Task: estimate the DFT (PBEsol) result for a single Mg adatom on Si(111), with one CH3 on each top Si atom (remark: the same calculation in r2SCAN+rVV10 missed its lab check on barriers).
Answer: ΔE_hop, easy direction 0.003 eV

Q: What does r²SCAN+rVV10 give for a single Co atom adsorbed on Ru(0001) (remark: this method missed its lab check on barriers)?
A: The ΔE_hop, easy direction is 0.190 eV.

Q: What does r²SCAN+rVV10 give for a single Ni adatom on monolayer MoS2 under 1.5% of biaxial tension (remark: this method missed its lab check on barriers)?
A: The ΔE_hop, easy direction is 0.864 eV.

Task: estimate the DFT (PBEsol) result for a single Cu adatom on one layer of pseudomorphic Au on W(110) (remark: not checked against measurements; the added element's arrangement is assumed).
Answer: ΔE_hop, easy direction 0.361 eV and activation energy for adatom exchange with a surface atom 0.829 eV

Q: What does RPBE give for a single N atom adsorbed on Ni(111) (remark: the same calculation in r2SCAN+rVV10 missed its lab check on barriers)?
A: The ΔE_hop, easy direction is 0.538 eV.

Task: estimate the RPBE result for isolated Mo(ads) on biaxially strained Cu(111) (ε = −1.5%, compressive) (remark: not checked against measurements).
Answer: ΔE_hop, easy direction 0.017 eV

Task: estimate the RPBE result for a single Mo atom adsorbed on Re(0001) (remark: the same calculation in r2SCAN+rVV10 missed its lab check on barriers).
Answer: ΔE_hop, easy direction 0.310 eV

Task: estimate the DFT (PBEsol) result for a single Ru atom adsorbed on Ir(110) (remark: the same calculation in r2SCAN+rVV10 missed its lab check on barriers; functionals disagree on its spin).
Answer: ΔE_hop, easy direction 0.798 eV, hopping diffusion barrier E_hop along the next-easiest direction after the easiest 1.700 eV and activation energy for adatom exchange with a surface atom 1.100 eV